DFT results

Sn2GeSb6Te12, sheet by PET-OMat-S (machine-learned potential) (remark: doubtful: the cell and its end members may not have kept one structure) => E_mix (reference: GeSb2Te4 and SnSb2Te4 sheets of the same type) 1.119 meV per atom